We ran DFT (r2SCAN) on Co₃Ir₃Ni₂Si₄ (I4̄2m, no. 121) and found that its volume is 13.1 Å³ per atom.

When CaSnSe2 (R-3m) is calculated with DFT-PBEsol, the calculated band gap is 0.82 eV.

When CaAsH (P2₁/m, no. 11) is calculated with PBEsol0+SOC, the volume is 18.5 Å³ per atom.

When Cd5SnS4Se2 (P-3m1) is calculated with DFT (r2SCAN), the lowest optical phonon at the zone centre (negative if imaginary) is 36.95 cm⁻¹.